Calculated properties

We ran r2SCAN meta-GGA on TmRuGe [Pnma, no. 62] and found that its superconducting critical temperature Tc at μ* = 0.10 without 4f magnetic moments is 3.3 K and its superconducting critical temperature Tc at μ* = 0.16 without 4f magnetic moments is 1.4 K.
When HoRu₃B₂ [P6/mmm, no. 191] is calculated with r2SCAN meta-GGA, the superconducting critical temperature Tc at μ* = 0.10 without 4f magnetic moments is 5.0 K and the superconducting critical temperature Tc at μ* = 0.16 without 4f magnetic moments is 2.6 K.
When HoPdSn [Pnma, no. 62] is calculated with r2SCAN meta-GGA, the superconducting critical temperature Tc at μ* = 0.10 without 4f magnetic moments is 0.76 K and the superconducting critical temperature Tc at μ* = 0.16 without 4f magnetic moments is 0.17 K.
We ran r2SCAN meta-GGA on Tm₂AlSi₂ [Immm, no. 71] and found that its superconducting critical temperature Tc at μ* = 0.10 without 4f magnetic moments is 1.8 K and its superconducting critical temperature Tc at μ* = 0.16 without 4f magnetic moments is 0.40 K.
When DyOsB₂ [Pnma, no. 62] is calculated with r2SCAN meta-GGA, the superconducting critical temperature Tc at μ* = 0.10 without 4f magnetic moments is 5.6 K and the superconducting critical temperature Tc at μ* = 0.16 without 4f magnetic moments is 2.4 K.
We ran r2SCAN meta-GGA on antiperovskite Nd₃InN [Pm3̄m, no. 221] and found that its superconducting critical temperature Tc at μ* = 0.10 without 4f magnetic moments is 0.00 K and its superconducting critical temperature Tc at μ* = 0.16 without 4f magnetic moments is 0.00 K.
When L21 TmPd₂In is calculated with r2SCAN meta-GGA, the superconducting critical temperature Tc at μ* = 0.10 without 4f magnetic moments is 1.1 K and the superconducting critical temperature Tc at μ* = 0.16 without 4f magnetic moments is 0.35 K.
We ran r2SCAN meta-GGA on Ho₂NiAs₂ [P6₃/mmc, no. 194] and found that its superconducting critical temperature Tc at μ* = 0.10 without 4f magnetic moments is 0.00 K and its superconducting critical temperature Tc at μ* = 0.16 without 4f magnetic moments is 0.00 K.
When TbCuSb₂ [P4/nmm, no. 129] is calculated with r2SCAN meta-GGA, the superconducting critical temperature Tc at μ* = 0.10 without 4f magnetic moments is 0.51 K and the superconducting critical temperature Tc at μ* = 0.16 without 4f magnetic moments is 0.00 K.
We ran r2SCAN meta-GGA on NdPdP [P63/mmc] and found that its superconducting critical temperature Tc at μ* = 0.10 without 4f magnetic moments is 0.00 K and its superconducting critical temperature Tc at μ* = 0.16 without 4f magnetic moments is 0.00 K.
We ran r2SCAN meta-GGA on TbPdGa [Pnma, no. 62] and found that its superconducting critical temperature Tc at μ* = 0.10 without 4f magnetic moments is 1.8 K and its superconducting critical temperature Tc at μ* = 0.16 without 4f magnetic moments is 0.70 K.
We ran r2SCAN meta-GGA on ErNiGa [Pnma, no. 62] and found that its superconducting critical temperature Tc at μ* = 0.10 without 4f magnetic moments is 1.2 K and its superconducting critical temperature Tc at μ* = 0.16 without 4f magnetic moments is 0.35 K.
We ran r2SCAN meta-GGA on Ho₂OsGe₂ [C2/m, no. 12] and found that its superconducting critical temperature Tc at μ* = 0.10 without 4f magnetic moments is 1.7 K and its superconducting critical temperature Tc at μ* = 0.16 without 4f magnetic moments is 0.56 K.
When L21 TbPd₂Sn is calculated with r2SCAN meta-GGA, the superconducting critical temperature Tc at μ* = 0.10 without 4f magnetic moments is 7.1 K and the superconducting critical temperature Tc at μ* = 0.16 without 4f magnetic moments is 5.7 K.
When TmCu2In [Fm-3m] is calculated with r2SCAN meta-GGA, the superconducting critical temperature Tc at μ* = 0.10 without 4f magnetic moments is 0.18 K and the superconducting critical temperature Tc at μ* = 0.16 without 4f magnetic moments is 0.00 K.
We ran r2SCAN meta-GGA on HoCuSb₂ [P4/nmm, no. 129] and found that its superconducting critical temperature Tc at μ* = 0.10 without 4f magnetic moments is 0.48 K and its superconducting critical temperature Tc at μ* = 0.16 without 4f magnetic moments is 0.00 K.